DFT results

HfPt$_3$B (Pm$\bar{3}$m) / HSE / lowest optical phonon frequency at Γ (imaginary shown as negative) -101.7 cm-1
Au$_3$NbSe$_3$Te (R3m) / r2SCAN+D3(BJ)-ATM / lowest optical phonon frequency at Γ (imaginary shown as negative) 28.84 cm-1 / orientationally averaged electronic relative permittivity ε$_r$,∞ 8.497 / mean long-wavelength refractive index 2.915
PdNiIn (P4/nmm) / r²SCAN / lowest optical phonon frequency at Γ (imaginary shown as negative) 68.42 cm-1
Sn$_2$P$_2$Te$_5$ (P$\bar{3}$m1), lattice parameters set to Ge$_2$P$_2$Te$_5$ values / rVV10 / lowest optical phonon frequency at Γ (imaginary shown as negative) -70.12 cm-1
In2Ga2As3Sb (P3m1) / r²SCAN / lowest optical phonon frequency at Γ (imaginary shown as negative) 30.72 cm-1
MgPtPdSn (Pmmm) / GGA-PBEsol / lowest optical phonon frequency at Γ (imaginary shown as negative) 77.93 cm-1
Cu$_2$GaSbSe$_4$ (I$\bar{4}$2m) / PET-OMat-S (machine-learned potential) / lowest optical phonon frequency at Γ (imaginary shown as negative) 38.30 cm-1
C$_2$H$_6$Zn (P2$_1$/c) / rVV10 / lowest optical phonon frequency at Γ (imaginary shown as negative) 23.17 cm-1